First-principles data

Bi<sub>3</sub>SbTe<sub>6</sub>, two-dimensional crystal by rev-vdW-DF2 (remark: doubtful) → electron affinity 4.6 eV
bismuth sulfide, two-dimensional crystal, +1% equibiaxial in-plane strain by WC → electron affinity 5.8 eV